Calculated properties

[DFT (PBEsol)] Σ33 [1-10](225) symmetric tilt boundary in IrAl (CsCl structure) (remark: not checked against measurements): W_sep (work of separation) = 3.90 J m⁻²
[r2SCAN meta-GGA] Σ15 (5-12)[11-2] symmetric tilt grain boundary in diamond-cubic C (remark: not checked against measurements; a lower structure may exist): W_sep (work of separation) = 6.02 J m⁻²
[DFT (PBEsol)] (530)[001] Σ17 STGB in CsCl-structured RuAl (remark: not checked against measurements; may depend on the cell's size): W_sep (work of separation) = 3.85 J m⁻²
[RPBE] Σ = 3 asymmetrical [1-10] tilt boundary (774)/(558) in b.c.c. tantalum (remark: not checked against measurements; may depend on the cell's size): W_sep (work of separation) = 3.92 J m⁻²
[DFT (PBEsol)] the (334)[1-10] symmetric tilt grain boundary in C11b WSi2 (remark: not checked against measurements): W_sep (work of separation) = 3.50 J m⁻²
[RPBE] Σ41 (338)[1-10] symmetric tilt grain boundary in bcc W (remark: not checked against measurements): W_sep (work of separation) = 4.74 J m⁻²
[RPBE] the Σ3 (112)[1-10] symmetric tilt grain boundary in rock-salt TiC (remark: not checked against measurements): W_sep (work of separation) = 3.98 J m⁻²
[DFT (PBEsol)] the Σ29 (520)[001] symmetric tilt grain boundary in fcc Al (remark: not checked against measurements): W_sep (work of separation) = 1.80 J m⁻²